First-principles data

Task: estimate the r2SCAN meta-GGA result for O trapped at a vacancy of Al in CoAl (Pm-3m) (remark: not checked against measurements; run without spin, though r2SCAN would give the crystal moments; run without spin, though it lies lower with spin).
Answer: log10 of the vacancies per host atom needed to trap half of the O (100 °C) -26.6, log10 of the vacancies per host atom needed to trap half of the O (400 °C) -15.1 and log10 of the vacancies per host atom needed to trap half of the O (800 °C) -9.8

Q: What does PBEsol on rescaled r²SCAN geometries give for O bound to the Ni vacancy in cubic Ni3Si (Pm-3m) (remark: not checked against measurements)?
A: The log10 of the vacancies per host atom needed to trap half of the O (100 °C) is -21.8, the log10 of the vacancies per host atom needed to trap half of the O (400 °C) is -12.6 and the log10 of the vacancies per host atom needed to trap half of the O (800 °C) is -8.3.

Task: estimate the RPBE on rescaled r²SCAN geometries result for O bound to the Al vacancy in tetragonal Ru2Al3 (I4/mmm) (energetically most favorable Al site) (remark: not checked against measurements).
Answer: log10 of the vacancies per host atom needed to trap half of the O (100 °C) -15.3, log10 of the vacancies per host atom needed to trap half of the O (400 °C) -8.8 and log10 of the vacancies per host atom needed to trap half of the O (800 °C) -5.7

Task: estimate the r²SCAN+rVV10 on rescaled r²SCAN geometries result for O bound to the N vacancy in hexagonal TaN (P-6m2) (remark: not checked against measurements).
Answer: log10 of the vacancies per host atom needed to trap half of the O (100 °C) -82.8, log10 of the vacancies per host atom needed to trap half of the O (400 °C) -46.2 and log10 of the vacancies per host atom needed to trap half of the O (800 °C) -29.3

Task: estimate the r2SCAN meta-GGA result for O trapped at a vacancy of C in Ti2AlC (P63/mmc) (remark: not checked against measurements).
Answer: log10 of the vacancies per host atom needed to trap half of the O (100 °C) -40.5, log10 of the vacancies per host atom needed to trap half of the O (400 °C) -22.7 and log10 of the vacancies per host atom needed to trap half of the O (800 °C) -14.4

Q: What does r2SCAN meta-GGA give for O trapped at a vacancy in W (Pm-3n) (the lowest of the inequivalent W sites) (remark: not checked against measurements)?
A: The log10 of the vacancies per host atom needed to trap half of the O (100 °C) is -24.1, the log10 of the vacancies per host atom needed to trap half of the O (400 °C) is -13.6 and the log10 of the vacancies per host atom needed to trap half of the O (800 °C) is -8.7.

Q: What does r²SCAN+rVV10 on rescaled r²SCAN geometries give for O trapped at a vacancy of Co in CoSi (P213) (remark: not checked against measurements)?
A: The log10 of the vacancies per host atom needed to trap half of the O (100 °C) is -24.4, the log10 of the vacancies per host atom needed to trap half of the O (400 °C) is -13.8 and the log10 of the vacancies per host atom needed to trap half of the O (800 °C) is -8.8.

Task: estimate the RPBE on rescaled r²SCAN geometries result for O bound to the Cu vacancy in tetragonal CuAl2 (I4/mcm) (remark: not checked against measurements).
Answer: log10 of the vacancies per host atom needed to trap half of the O (100 °C) -2.5, log10 of the vacancies per host atom needed to trap half of the O (400 °C) -1.9 and log10 of the vacancies per host atom needed to trap half of the O (800 °C) -1.6

Q: What does PBEsol on rescaled r²SCAN geometries give for O bound to the Sc vacancy in cubic Al3Sc (Pm-3m) (remark: not checked against measurements)?
A: The log10 of the vacancies per host atom needed to trap half of the O (100 °C) is -3.8, the log10 of the vacancies per host atom needed to trap half of the O (400 °C) is -2.4 and the log10 of the vacancies per host atom needed to trap half of the O (800 °C) is -1.8.

Q: What does r²SCAN+rVV10 on rescaled r²SCAN geometries give for O bound to the Nb vacancy in tetragonal NbAl3 (I4/mmm) (remark: not checked against measurements)?
A: The log10 of the vacancies per host atom needed to trap half of the O (100 °C) is -27.2, the log10 of the vacancies per host atom needed to trap half of the O (400 °C) is -15.4 and the log10 of the vacancies per host atom needed to trap half of the O (800 °C) is -9.8.

Q: What does r2SCAN meta-GGA give for O bound to the Al vacancy in cubic IrAl (Pm-3m) (remark: not checked against measurements; the real crystal is probably full of vacancies, unlike this ideal one)?
A: The log10 of the vacancies per host atom needed to trap half of the O (100 °C) is -8.4, the log10 of the vacancies per host atom needed to trap half of the O (400 °C) is -5.2 and the log10 of the vacancies per host atom needed to trap half of the O (800 °C) is -3.7.

Q: What does PBEsol on rescaled r²SCAN geometries give for O bound to the Si vacancy in orthorhombic TiSi2 (Fddd) (remark: not checked against measurements)?
A: The log10 of the vacancies per host atom needed to trap half of the O (100 °C) is -27.9, the log10 of the vacancies per host atom needed to trap half of the O (400 °C) is -15.6 and the log10 of the vacancies per host atom needed to trap half of the O (800 °C) is -9.9.

Task: estimate the PBEsol on rescaled r²SCAN geometries result for O bound to the Si vacancy in orthorhombic RhSi (Pnma) (remark: not checked against measurements).
Answer: log10 of the vacancies per host atom needed to trap half of the O (100 °C) -23.6, log10 of the vacancies per host atom needed to trap half of the O (400 °C) -13.3 and log10 of the vacancies per host atom needed to trap half of the O (800 °C) -8.6

Q: What does RPBE on rescaled r²SCAN geometries give for O bound to the Al vacancy in cubic RuAl (Pm-3m) (remark: not checked against measurements; the lone vacancy reconstructs, with one Ru atom moved from its own site to a site of Al)?
A: The log10 of the vacancies per host atom needed to trap half of the O (100 °C) is -14.1, the log10 of the vacancies per host atom needed to trap half of the O (400 °C) is -8.1 and the log10 of the vacancies per host atom needed to trap half of the O (800 °C) is -5.3.

Q: What does RPBE on rescaled r²SCAN geometries give for O bound to the Ti vacancy in tetragonal TiAl3 (I4/mmm) (remark: not checked against measurements)?
A: The log10 of the vacancies per host atom needed to trap half of the O (100 °C) is -13.8, the log10 of the vacancies per host atom needed to trap half of the O (400 °C) is -7.9 and the log10 of the vacancies per host atom needed to trap half of the O (800 °C) is -5.1.

Task: estimate the r2SCAN meta-GGA result for O bound to the N vacancy in cubic TiN (Fm-3m) (remark: not checked against measurements).
Answer: log10 of the vacancies per host atom needed to trap half of the O (100 °C) -90.8, log10 of the vacancies per host atom needed to trap half of the O (400 °C) -50.6 and log10 of the vacancies per host atom needed to trap half of the O (800 °C) -32.0

Task: estimate the r²SCAN+rVV10 on rescaled r²SCAN geometries result for O trapped at a vacancy of Mo in Mo3Al (Pm-3n) (remark: not checked against measurements).
Answer: log10 of the vacancies per host atom needed to trap half of the O (100 °C) -31.5, log10 of the vacancies per host atom needed to trap half of the O (400 °C) -17.6 and log10 of the vacancies per host atom needed to trap half of the O (800 °C) -11.2

Task: estimate the r²SCAN+rVV10 on rescaled r²SCAN geometries result for O bound to the Si vacancy in cubic RuSi (Pm-3m) (remark: not checked against measurements).
Answer: log10 of the vacancies per host atom needed to trap half of the O (100 °C) -15.2, log10 of the vacancies per host atom needed to trap half of the O (400 °C) -8.4 and log10 of the vacancies per host atom needed to trap half of the O (800 °C) -5.3

Task: estimate the PBEsol on rescaled r²SCAN geometries result for O bound to the Ti vacancy in tetragonal TiAl (P4/mmm) (remark: not checked against measurements; run without spin, though r2SCAN would give the crystal moments).
Answer: log10 of the vacancies per host atom needed to trap half of the O (100 °C) -6.8, log10 of the vacancies per host atom needed to trap half of the O (400 °C) -4.2 and log10 of the vacancies per host atom needed to trap half of the O (800 °C) -2.9

Task: estimate the RPBE on rescaled r²SCAN geometries result for vacancy-trapped oxygen in cubic Pd (Fm-3m) (remark: not checked against measurements; run without spin, though r2SCAN would give the crystal moments).
Answer: log10 of the vacancies per host atom needed to trap half of the O (100 °C) -11.3, log10 of the vacancies per host atom needed to trap half of the O (400 °C) -6.7 and log10 of the vacancies per host atom needed to trap half of the O (800 °C) -4.5

Q: What does RPBE on rescaled r²SCAN geometries give for O bound to the Al vacancy in cubic AuAl2 (Fm-3m) (remark: not checked against measurements)?
A: The log10 of the vacancies per host atom needed to trap half of the O (100 °C) is -12.2, the log10 of the vacancies per host atom needed to trap half of the O (400 °C) is -6.8 and the log10 of the vacancies per host atom needed to trap half of the O (800 °C) is -4.3.